{"formula": "Hf2Zr2CrN5", "sg": "Immm", "case": "spins ferromagnetic", "xc": "DFT-HSE06", "remark": "doubtful: it includes the strain energy of another functional's geometry", "energy of formation [eV per atom]": -1.55}
{"formula": "O3Sn2Te2Zn3", "sg": "P1, #1", "xc": "r2SCAN+D3(BJ)-ATM", "energy of formation [eV per atom]": -0.89}